MnTi2O4 (space group Pnnm) by r²SCAN => formation enthalpy -2.83 eV atom⁻¹
Sn2Ti5Cu7Na14O28 (space group C2/m) by r2SCAN+U => cell volume per atom 10.8 Å3/atom
Nb2O3F3 (space group R-3m) by r²SCAN => K0 156 GPa
Ta4SnPb2O13(001) (space group Cm) by PBEsol => E_surf 0.86 J/m²